{"compound": "NbMo", "space_group": "Cmmm", "system": "(010) surface, 9.1 Å film", "method": "DFT (PBEsol)", "electron work function [eV]": 4.57}
{"compound": "trigonal Co2PdNi3", "space_group": "P3m1", "system": "Zn incorporated on the Ni sublattice (Zn_Ni) (site 1 of 3), under -3% of biaxial strain in the (0001) plane, 8.33% Zn", "method": "DFT (PBEsol)", "density of states N(E) averaged over approximately EF ± 0.4 eV [states/eV per atom]": 1.155, "electron spin polarization in an energy window around EF [%]": -59.69, "net spin magnetisation per cell [Bohr magnetons]": 20.23, "highest spin magnetic moment among all atomic sites [Bohr magnetons]": 1.712}
{"compound": "tetragonal ordered Sn0.5Si0.5", "space_group": "I-4m2", "method": "DFT (PBE)", "heat of formation [eV/atom]": 0.36}
{"compound": "tetragonal Li2GaPTe", "space_group": "P4/mmm", "method": "DFT (PBEsol)", "density of states N(E) averaged over approximately EF ± 0.2 eV [states/eV per atom]": 0.255}
{"compound": "tetragonal ordered Hf0.5Ti0.5O2", "space_group": "I4_1/a", "method": "DFT (PBEsol)", "remark": "doubtful", "cell parameter along the c axis [Å]": 10.36}
{"compound": "Mg2SnGeO6", "space_group": "R3", "system": "Sb substituting for Ge, 1 in 4", "method": "DFT (PBE)", "unit cell dimension a [Å]": 5.239, "cell parameter along the c axis [Å]": 14.12, "average nearest-neighbor distance at the 6-coordinate dopant site [Å]": 2.108, "lattice volume change on a per-atom basis [%]": 3.006}
{"compound": "InGaTe2", "space_group": "I222", "method": "DFT (PBEsol)", "remark": "doubtful: it includes the strain energy of another functional's geometry", "mixing energy relative to InTe and GaTe in the I4/mcm structure [meV atom⁻¹]": 8.009}
{"compound": "TaZrSe4", "space_group": "C2/c", "method": "PBE+D3(BJ)", "density of states N(E) averaged over approximately EF ± 0.4 eV [states/eV per atom]": 0.409}
{"compound": "monoclinic Ge7S2SeTe4", "space_group": "Cm", "method": "DFT (PBE)", "unit cell dimension a [Å]": 7.507, "cell length b [Å]": 4.084, "cell parameter along the c axis [Å]": 23.41}
{"compound": "tetragonal LaNi2Ge2", "space_group": "I4/mmm", "system": "(1 0 0) slab, 4.2 Å film", "method": "r2SCAN meta-GGA", "nearest-neighbor distance averaged over all atoms [Å]": 2.411, "height difference between the highest and lowest nuclei in the film [Å]": 2.541, "shortest interatomic contact [Å]": 2.351}
{"compound": "BiSbSe2Te", "system": "neutral Se on the Te site (Se_Te) (next to 2 Bi and 4 Sb) in a sheet, 20-atom cell", "method": "DFT-LDA", "separation of the outermost nuclei along the surface normal [Å]": 7.146, "mean outward NN displacement Δr around the defect [Å]": -0.084, "largest host-atom relaxation distance [Å]": 0.138}
{"compound": "wurtzite BN", "system": "(10-10) slab, 4.4 Å film", "method": "revPBE", "VBM depth below vacuum [eV]": 5.59}
{"compound": "monoclinic MgZn2O3", "space_group": "P2_1", "system": "neutral O-site vacancy (V_O) (next to 4 Zn), 24-atom cell, from the pure elements", "method": "DFT (PBE)", "ΔEf [eV]": 3.80}
{"compound": "tetragonal ordered RbCl0.5I0.5", "space_group": "P4/mmm", "method": "PBE+D3(BJ)", "remark": "doubtful", "harmonic average of the effective mass of holes over crystal directions [m0]": 0.969}
{"compound": "Hf2ZrTiO8", "space_group": "I-42m", "system": "neutral O vacancy (4-fold site), 24-atom cell, from the pure elements", "method": "DFT (PBE)", "ΔEf [eV]": 5.54}
{"compound": "trigonal ordered Sn0.25Si0.25Ge0.5", "space_group": "P3m1", "system": "As incorporated on the Ge sublattice (As_Ge) (next to 1 Ge and 3 Sn), under +2% of biaxial strain in the (0001) plane, 12.5% As", "method": "DFT (PBE)", "density of states N(E) averaged over approximately EF ± 0.4 eV [states/eV per atom]": 0.218}